ωB97M(2)//PBE0-D3(BJ) predicts that the gas-phase reaction Ti(C5Me5)(OMe)3 + NH3 → Ti(C5Me5)(NH2)(OMe)2 + MeOH (remark: not checked against measurements) has a reaction enthalpy at 298 K of 63.8 kJ/mol.

r2SCAN+rVV10//rev-vdW-DF2 gives CoI2_ads → CoI_ads + I_ads on silicon-terminated CoSi2(111) (remark: this method puts whole depositions too far uphill) a reaction energy for separately adsorbed reactants and products of -0.04 eV.